Simulation summary

Formula, Symmetry, Theory, Remark, CBM effective mass [m0]
Na2LiBrI2, Cmcm, r2SCAN, -, 0.31
RbNaMg2As2, P4mm, LDA, -, 0.12
AsPO₄, Cmcm, r2SCAN+rVV10, -, 1.25
Ti₂N₂S, I4/mmm, HSE06, doubtful, 0.29
ordered KMg₀.₅Zn₀.₅As, P4̄m2, LMBJ, -, 0.25
Ga₂AlPAs₂, Imm2, r2SCAN, -, 0.12
YAsO₃, R3m, r2SCAN, -, 0.89
Ca₃La₄O₉, R32, PBEsol, -, 0.52